crystal; system; functional; remark; result
silanol-terminated SiO2 (α-cristobalite, (101) face) with 4.9 single ≡Si–OH sites per nm²; "C atom (in C3H11HfO6Ti; bonded to 3 H and O; one of 3 alike) of the adsorbed product of the step Hf-O-H* + Ti(OMe)4 → Hf-O-Ti(OMe)3* + MeOH (earlier: HfCl4 binds at O-H and loses Cl as HCl, then H2O replaces the grafted group's Cl with OH, releasing HCl (three times)), coverage 0.61 per nm²"; r2SCAN+rVV10; the product may have lower forms; "bonded C–H distance 1.09 Å; bonded C–O distance 1.40 Å; height z (z = 0 at the top heavy atom of the adsorbate-free surface) 4.8 Å"
pristine molybdenum (110) substrate; "C atom (in C4H9S; bonded to 2 H, C and S) of reacted BuSH (split into C4H9S (on Mo) and H (on Mo)), coverage 0.89 per nm²"; r2SCAN+rVV10; other products may be lower; "bonded C–H distance 1.09 Å; internuclear distance of the carbon-carbon bond 1.52 Å; bonded C–S distance 1.86 Å; height z (z = 0 at the top heavy atom of the adsorbate-free surface) 3.6 Å"